Calculated properties

r2SCAN meta-GGA predicts that ordered ZrAs0.5P0.5 (space group P63/mmc) has a Zr 4d PDOS per atom integrated over occupied states of 3.1, an occupied Zr 4d band centre relative to EF of -3.07 eV, an As 4s PDOS per atom integrated over occupied states of 1.5, an occupied As 4s band centre relative to EF of -11.26 eV, an As 4p PDOS per atom integrated over occupied states of 3.8 and an occupied As 4p band centre relative to EF of -3.26 eV.